- Rb2SbSnH in #11: DFT-PBEsol volume 34.1 A^3/atom
- GeScGaTe4 in #82: B3PW91 (remark: doubtful: the cell and its end members may not have kept one structure) ΔH_mix relative to GeSc2Te4 (I-4) and GeGa2Te4 (I-4) 14.82 meV/atom
- Sn2Si4C5Ge in #3, neutral Va_C center (site 1 of 3), 24-atom cell, from the pure elements: hybrid DFT (HSE06) energy of formation -1.13 eV
- NiUSrBaO6 in #216: hybrid DFT (HSE06) enthalpy of formation -2.88 eV per atom